zinc-blende gallium phosphide, Hg_Ga center, charge -1, atom: P with 3 Ga at 2.32 Å and 1 Hg at 2.49 Å, 2.5 Å from the defect
functional: r2SCAN meta-GGA
ground-state Bader charge of P: -0.70 e
Bader charge difference Δq of P (defective minus pristine crystal): 0.10 e

InGaZnO4 (P2/m), Li on Zn's site next to Mg on Zn's site, Ga and Zn ordered in rows, charge 0, spin 1/2, about C1 symmetry, nucleus: O with 1 Ga at 1.91 Å, 1 Li at 2.03 Å and 1 Zn at 2.03 Å, with the most spin
functional: DD-PBE0 on HSE06 geometries
a_iso(¹⁷O): -49.9 MHz
¹⁷O anisotropic hfi parameter (A∥ − a)/2: -127 MHz
eQV_zz/h at the ¹⁷O nucleus: -13.8 MHz
atomic spin population (Voronoi partitioning): 0.843 electrons

Al(CH3)I2/D0_23-ZrAl3(110) (Al-terminated)
functional: RPBE//rev-vdW-DF2
remark: the same calculation in rev-vdW-DF2 missed its lab check; some starts fell apart, so it may be short-lived
energy of adsorption (negative = exothermic): -1.02 eV
formation energy taking Al(s), CH4(g), HI(g) and H2(g) as the reference states: -2.26 eV

amorphous Ga-Zn-O with Ga:Zn = 1:5, O atom (bonded to 4 Zn; 3.82 Å from the defect) at interstitial H (charge -1; as a hydroxyl; nearest metals Zn at 2.3 Å, Zn at 2.3 Å, Zn at 2.4 Å, Zn at 2.6 Å and Zn at 2.9 Å)
functional: r2SCAN meta-GGA
remark: not checked against measurements; a learned potential made the glass; it may ionize in a larger cell; metals trap two of the electrons, and in HSE06 such forms are almost never as stable as charge +1; includes a lasting rearrangement of the glass; without the cell's charged background, about 0.2 eV higher per unit of positive charge; with the core hole its sign may differ
initial-state oxygen 1s core-electron binding energy minus its mean value in the film without defects: -0.21 eV
change in the atom's initial-state O 1s binding energy on introducing the defect: -0.11 eV